{"compound": "Rb2TiWN4", "space_group": "I-4, no. 82", "system": "+1% (001) biaxial strain", "method": "HSE06", "computed band gap [eV]": 2.68}
{"compound": "TiNbGe2Si2", "space_group": "C2", "method": "SCAN", "density of states within about 0.2 eV of the Fermi level [states/eV per atom]": 0.282}
{"compound": "SrLaZn2Si2", "space_group": "P-3m1, no. 164", "system": "+2.25% (0001) biaxial strain", "method": "r²SCAN", "strain normal to the (0001) plane [%]": -1.548}
{"compound": "FePd6Sb", "space_group": "P4/mmm", "system": "+1.5% biaxial strain in the (001) plane", "method": "SevenNet-0 (machine-learned potential)", "volume [Å³ per atom]": 15.8}
{"compound": "IrRu", "space_group": "P-3m1, no. 164", "method": "GGA-PBEsol", "elastic constant C33 [GPa]": 699.8, "elastic constant C44 [GPa]": 121.5, "Poisson's ratio (Hill average)": 0.295, "longitudinal speed of sound in a polycrystal [km/s]": 5.816, "transverse speed of sound in a polycrystal [km/s]": 3.136, "elastic Debye temperature [K]": 435.4}
{"compound": "NaGdRuH6", "space_group": "F-43m", "method": "r²SCAN", "computed band gap [eV]": 2.81}
{"compound": "W5Ge", "space_group": "Cmmm, no. 65", "system": "in the unit cell of V5Ge", "method": "GGA-PBEsol", "density of states within about 0.2 eV of the Fermi level [states/eV per atom]": 0.596}
{"compound": "CaTiP2O8", "space_group": "C2/m", "method": "HSE06", "computed smallest direct gap [eV]": 4.066}